{"formula": "LiTiRhPb", "sg": "F-43m", "xc": "DD-r2SCANH", "calculated smallest direct gap [eV]": 1.755}
{"formula": "1T-SnSe2", "sg": "P-3m1", "case": "+1.5% shear strain between [11-20] and [1-100]", "xc": "DD-r2SCANH", "calculated smallest direct gap [eV]": 2.111, "experiment": "unstrained SnSe2 (CdI2 type (C6), P-3m1): smallest direct gap = 1.62 eV (direct transition, optical absorption)"}
{"formula": "Ag₂BInS₄", "sg": "I4̄, tetragonal", "case": "(001) plane strained biaxially by +1%", "xc": "PBEsol+D3", "calculated smallest direct gap [eV]": 1.188}
{"formula": "Mg₂O₃Zn", "sg": "Immm, orthorhombic", "case": "pressurized to 4 GPa", "xc": "HSE", "calculated smallest direct gap [eV]": 5.569}
{"formula": "GaInO₃ II", "case": "(112̄0) plane strained biaxially by +0.8%", "xc": "HSE", "calculated smallest direct gap [eV]": 3.398, "experiment": "unstrained GaInO3 (β-Ga2O3 type, C2/m): band gap = 3.3 eV (approximate)"}
{"formula": "BiGaMg₂O₆", "sg": "R3, rhombohedral", "case": "(101̄0) plane strained biaxially by -4.5%", "xc": "HSE", "calculated smallest direct gap [eV]": 3.174, "energy relative to the unstrained cell [meV/atom]": 45.17, "mean in-plane stress, positive in tension [GPa]": -15.01}
{"formula": "ordered AlP₀.₁₂₅As₀.₈₇₅", "sg": "R3m, rhombohedral", "xc": "r2SCAN+D3(BJ)-ATM", "calculated smallest direct gap [eV]": 2.534}
{"formula": "Cu₂Se (cuprous selenide)", "sg": "Pn3̄m, cubic", "xc": "HSE", "calculated smallest direct gap [eV]": 2.837, "experiment": "Cu2Se (α, Fm-3m): band gap = 1.25 eV"}
{"formula": "LiOSeY", "sg": "R3m, rhombohedral", "xc": "r2SCAN+D3(BJ)", "calculated smallest direct gap [eV]": 2.760}
{"formula": "RbPtO6Br", "sg": "P312", "xc": "HSE", "calculated smallest direct gap [eV]": 3.082}
{"formula": "AlF₅Li₂", "sg": "P4/mmm, tetragonal", "xc": "sX-LDA", "remark": "doubtful: the cell isn't fully relaxed", "calculated smallest direct gap [eV]": 8.501, "hole mass (harmonic mean over directions) [m_e]": 2.394}
{"formula": "ordered Mg₀.₅Hg₀.₅Se", "sg": "P2₁/m, monoclinic", "xc": "GW (G0W0 from r2SCAN)", "calculated smallest direct gap [eV]": 1.539}
{"formula": "AgCuSSe₃SiSr", "sg": "P1, triclinic", "case": "fixed SrCuAgGeSSe₃ cell", "xc": "M08-SO", "calculated smallest direct gap [eV]": 4.189}
{"formula": "MoSeTe", "sg": "R3m, rhombohedral", "case": "(0001) plane strained biaxially by +3%", "xc": "HSE12", "calculated smallest direct gap [eV]": 1.541}
{"formula": "MgZn2S2Se", "sg": "P3m1", "xc": "GW (G0W0 from HSE06)", "calculated smallest direct gap [eV]": 3.461}
{"formula": "SiC (silicon carbide)", "sg": "P3m1, trigonal", "case": "(112̄0) plane strained biaxially by -1.5%", "xc": "HSEsol", "calculated smallest direct gap [eV]": 3.765, "energy relative to the unstrained cell [meV/atom]": 8.690, "mean in-plane stress, positive in tension [GPa]": -9.288, "experiment": "unstrained SiC (3C, F-43m): smallest direct gap = 6.0 eV (298 K)"}
{"formula": "CuAlSnTe4", "sg": "I-4", "xc": "HLE17", "calculated smallest direct gap [eV]": 0.825}
{"formula": "Cd₂CuGaS₄", "sg": "I4̄, tetragonal", "xc": "HSE", "calculated smallest direct gap [eV]": 1.833}
{"formula": "wurtzite beryllia", "xc": "r2SCAN-L", "calculated smallest direct gap [eV]": 8.081, "experiment": "band gap = 10.63 eV (wurtzite, 77 K, direct)"}
{"formula": "rock-salt magnesium selenide", "sg": "Fm3̄m, cubic", "case": "ε_[111] = -2%, uniaxial", "xc": "PBEsol+D3", "calculated smallest direct gap [eV]": 2.563, "experiment": "unstrained MgSe (zinc blende, F-43m): band gap = 4.05 eV (300 K)"}
{"formula": "S₅SeSn₃", "sg": "R3, rhombohedral", "case": "ε_[112̄0] = -1.5%, uniaxial", "xc": "GW (G0W0 from r2SCAN)", "calculated smallest direct gap [eV]": 2.390}
{"formula": "AsGa₄NP₂", "sg": "P4̄m2, tetragonal", "xc": "HSE", "calculated smallest direct gap [eV]": 1.104}
{"formula": "RuTeTi", "sg": "F4̄3m, cubic", "case": "fixed TiFeTe cell", "xc": "QSGW", "calculated smallest direct gap [eV]": 2.361}
{"formula": "As₂BaO₈Zr", "sg": "C2/m, monoclinic", "xc": "evGW@r2SCAN", "calculated smallest direct gap [eV]": 7.647}
{"formula": "LaS₃Sc", "sg": "Cmcm, orthorhombic", "xc": "DD-RSH-CAM", "calculated smallest direct gap [eV]": 2.126}
{"formula": "As₂H₃Li₃", "sg": "Pm, monoclinic", "xc": "GGA-PBEsol", "calculated smallest direct gap [eV]": 1.546}
{"formula": "GeSn2S2Se4", "sg": "P3m1", "xc": "r2SCAN+rVV10", "calculated smallest direct gap [eV]": 0.672}
{"formula": "TlAsF₆ (thallium hexafluoroarsenate)", "sg": "R3̄, rhombohedral", "case": "(112̄0) plane strained biaxially by -1.5%", "xc": "HSE", "calculated smallest direct gap [eV]": 6.238}
{"formula": "Sr3PtO4", "sg": "I4/mmm", "xc": "LDA", "calculated smallest direct gap [eV]": 2.313}
{"formula": "Ag₃Na₃Sb₂", "sg": "R3̄m, rhombohedral", "xc": "r2SCAN0", "calculated smallest direct gap [eV]": 1.917}
{"formula": "GeO₆Y₂Zn", "sg": "R3̄, rhombohedral", "xc": "HSE", "calculated smallest direct gap [eV]": 5.691}
{"formula": "Al₃PSb₂", "sg": "P3m1, trigonal", "case": "pressurized to 1.5 GPa", "xc": "LDA+SOC", "remark": "doubtful: the gap is so narrow that the bands may be crossed or inverted", "calculated smallest direct gap [eV]": 0.072}